BN (boron nitride) (F-43m, cubic), substitutional beryllium impurity at the boron site adjacent to hydrogen at an interstitial site (Be_{B}–H_{i}), charge -1, spin 1/2, about C3v symmetry, nucleus: N with 3 B at 1.52 Å and 1 Be at 1.64 Å, 3.13 Å from the atom with the most spin by hybrid DFT (HSE06) (remark: this charge is never the stable one) -> a_iso(¹⁴N) 8.66 MHz, ¹⁴N anisotropic hyperfine constant b (A∥ = a + 2b) 0.62 MHz, ¹⁴N NQCC -2.08 MHz, electric field gradient asymmetry parameter 0.00, atomic spin population (Voronoi partitioning) 0.010 electrons, integrated s spin density inside the atomic PAW sphere 0.003 electrons
wurtzite AlN (P63mc), Co on Al's site, charge -2, spin 1, about C1 symmetry, nucleus: N with 3 Al at 1.81 to 1.82 Å and 1 Co at 2.11 Å, 2.11 Å from the atom with the most spin by PBEsol on HSE06 geometries -> a_iso(¹⁴N) 2.24 MHz, ¹⁴N anisotropic hyperfine constant b (A∥ = a + 2b) 1.03 MHz, atomic spin population (Voronoi partitioning) 0.028 electrons